First-principles data

HSE06 ΔSCF on r²SCAN+rVV10 geometries run on hydroxylated monoclinic HfO2(-111), with 2.3 terminal OH and 2.3 bridging OH per nm², C atom (bonded to 3 H and N; one of 6 alike) of intact adsorbed Al(NMe2)3, coverage 0.76 per nm² (remark: its lab check passed, but had no case like this) finished: E_B(C 1s) (adsorbate-free surface E_vac = 0, calibrated to one experimental line) = 289.74 eV
r²SCAN ΔSCF on r²SCAN+rVV10 geometries run on hydroxylated α-cristobalite SiO2(101) (single silanols, 4.9 OH/nm²), C atom (in C12H14Y; bonded to 3 H and C; one of 2 alike) of the adsorbed product of the step O-H* + Y(MeCp)3 → O-Y(MeCp)2* + MeCpH, coverage 0.61 per nm² (remark: its lab check passed, but had no case like this; the product may have lower forms) finished: E_B(C 1s) (adsorbate-free surface E_vac = 0, calibrated to one experimental line) = 290.02 eV